Computed values

crystal, symmetry, case, method, "r2SCAN E_ads(H2S, molecular) [eV]"
Er2Ni5B4(001) surface, "C2/m, No. 12", -, r2SCAN meta-GGA, -1.36
Pt2GaSi2, P63/mmc, (0001) surface, r2SCAN meta-GGA, -0.27
Pd5SnSi(001) surface, "P4/mmm, No. 123", -, r2SCAN meta-GGA, -0.66
CaPdHg5(100) surface, "P4/mmm, No. 123", -, r2SCAN meta-GGA, -0.48
Pd5HgAs(001) surface, "P4/mmm, No. 123", -, r2SCAN meta-GGA, -0.68
Pd4CuGaP(001) surface, "P4/mmm, No. 123", -, r2SCAN meta-GGA, -0.30
Sc3Ni4Si4(121) surface, "Immm, No. 71", -, r2SCAN meta-GGA, -0.78
FePd4(121) surface, "I4/m, No. 87", -, r2SCAN meta-GGA, -0.72
Sc4Ni3Ru(110) surface, "P4/mmm, No. 123", -, r2SCAN meta-GGA, -1.14
La2Pt6Al, P-3m1, (0001) surface, r2SCAN meta-GGA, -0.42
La3Pd2Cu9(123) surface, "Immm, No. 71", -, r2SCAN meta-GGA, -0.64
C14 W2Ni3Si(11-20) surface, -, -, r2SCAN meta-GGA, -1.06
Sm3Pd2Ge3(010) surface, "Cmcm, No. 63", -, r2SCAN meta-GGA, -0.75
La2Pd4GaGe3(112) surface, "P-4m2, No. 115", -, r2SCAN meta-GGA, -0.68
BaThPd2P2(0001) surface, "P-3m1, No. 164", -, r2SCAN meta-GGA, -0.80
ThPdGa5(112) surface, "P4/mmm, No. 123", -, r2SCAN meta-GGA, -0.65
Pd4Au3Zn, I4/mmm, (100) surface, r2SCAN meta-GGA, -0.83
A15 V3Pd(100) surface, -, -, r2SCAN meta-GGA, -1.25
Ce4Pd3Bi8(001) surface, "P-4m2, No. 115", -, r2SCAN meta-GGA, -0.54
Pd3Sb(100) surface, "Pmma, No. 51", -, r2SCAN meta-GGA, -0.66
Zr6PtBi2(0001) surface, "P-62m, No. 189", -, r2SCAN meta-GGA, -1.04
WPt8(110) surface, "I4/mmm, No. 139", -, r2SCAN meta-GGA, -0.84
PrPdIn(11-21) surface, "P-62m, No. 189", -, r2SCAN meta-GGA, -0.69
CrPd6Te2(001) surface, "I4mm, No. 107", -, r2SCAN meta-GGA, -0.41
PdGa, P213, (210) surface, r2SCAN meta-GGA, -0.53
L12 FePt3(111) surface, "Pm-3m, No. 221", -, r2SCAN meta-GGA, -0.77
NiPdTe(210) surface, "Pnma, No. 62", -, r2SCAN meta-GGA, -0.45
La3Pd7Ge4(123) surface, "Immm, No. 71", -, r2SCAN meta-GGA, -0.73
UNiZn(11-21) surface, "P-62m, No. 189", -, r2SCAN meta-GGA, -0.71